Computed values

bare wurtzite ZnO(10-10), intact adsorbed MoO2Cl2, coverage 0.75 per nm²
functional: r²SCAN on r²SCAN+rVV10 geometries
remark: partly dissociated, with a bond stretched by over 18%; at best metastable, as a reacted form is lower
vacuum level with the adsorbate relative to that of the adsorbate-free surface: 0.50 eV

clean β-Si₃N₄(0001) surface, intact adsorbed SiMe4, coverage 0.67 per nm²
functional: r²SCAN on r²SCAN+rVV10 geometries
remark: the surface is metastable, as it has a lower form; at best metastable, as a reacted form is lower
vacuum level with the adsorbate relative to that of the adsorbate-free surface: -0.99 eV

amorphous Si₂N₂O slab with 1.7 NH₂/nm², 3.4 OH/nm² and 3.4 NH/nm² on its surface, intact adsorbed HfBr4, coverage 0.85 per nm²
functional: r²SCAN on r²SCAN+rVV10 geometries
remark: one small patch, and a learned potential made the glass; the surface is metastable, as it has a lower form
vacuum level with the adsorbate relative to that of the adsorbate-free surface: 1.19 eV

clean m-HfO₂(001), intact adsorbed hexafluorobutadiene, coverage 0.95 per nm²
functional: r²SCAN on r²SCAN+rVV10 geometries
remark: the surface is metastable, as it has a lower form; at best metastable, as a reacted form is lower; a bond of the surface opens
vacuum level with the adsorbate relative to that of the adsorbate-free surface: 0.11 eV

α-cristobalite SiO₂(101) slab with single (Q3) silanols at a coverage of 4.9 nm⁻², intact adsorbed (1,3-cyclohexadiene)(methylcyclopentadienyl)iridium, coverage 0.61 per nm²
functional: r²SCAN on r²SCAN+rVV10 geometries
vacuum level with the adsorbate relative to that of the adsorbate-free surface: -0.39 eV

clean m-ZrO₂(1̄11), intact adsorbed Zr(NEtMe)4, coverage 0.75 per nm²
functional: r²SCAN on r²SCAN+rVV10 geometries
vacuum level with the adsorbate relative to that of the adsorbate-free surface: -0.62 eV

a-Ta₂O₅ with OH coverage of 4.7 nm⁻², reacted Hf(NMe2)4 (turned into C8H26HfN4 (with H2 from the slab, on O)), coverage 0.79 per nm²
functional: r²SCAN on r²SCAN+rVV10 geometries
remark: one small patch, and a learned potential made the glass; the surface is metastable, as it has a lower form; other products may be lower
vacuum level with the adsorbate relative to that of the adsorbate-free surface: -0.80 eV

bare zinc-blende ZnS(110), intact adsorbed acetic acid, coverage 0.82 per nm²
functional: r²SCAN on r²SCAN+rVV10 geometries
vacuum level with the adsorbate relative to that of the adsorbate-free surface: -0.64 eV

hydroxyl-covered α-Al₂O₃(0001) bearing 5.1 bridging and 5.1 terminal OH per nm², reacted HF (split into F (on Al) and H2O (with OH from the slab, with no bond to the surface)), coverage 0.73 per nm²
functional: r²SCAN on r²SCAN+rVV10 geometries
remark: other products may be lower
vacuum level with the adsorbate relative to that of the adsorbate-free surface: -0.06 eV

OH-terminated β-Ga₂O₃(010) with 5.8 terminal and 5.8 bridging hydroxyls per nm², intact adsorbed HCOOH, coverage 0.73 per nm²
functional: r²SCAN on r²SCAN+rVV10 geometries
remark: partly dissociated, with a bond stretched by over 18%; at best metastable, as a reacted form is lower
vacuum level with the adsorbate relative to that of the adsorbate-free surface: 0.03 eV